First-principles data

| Compound | Symmetry | System | Functional | Mass per unit volume [g/cc] | Atomization energy per atom [eV atom⁻¹] | Electronic density of states at the Fermi level N(EF) [per eV per atom] |
|---|---|---|---|---|---|---|
| Sr6La2NiC | P-3m1 | NM calculation | DFT (r2SCAN) | 3.54 | 3.12 | 0.905 |